Simulation summary

monoclinic cobalt monogermanide (C2/m) by DFT (r2SCAN) -> density ρ 8.42 g/cm3, signed distance to the hull of all other phases (positive above) 58 meV/atom, cohesive energy per atom 4.35 eV/atom, DOS at the Fermi level 0.48 per eV per atom; vs expt.: density 8.24 g/cm³ (Ni3Sn4 type, pycnometric)
FeOCl-type titanium nitride iodide by r2SCAN+rVV10 -> density ρ 5.02 g/cm3, cohesive energy per atom 5.11 eV/atom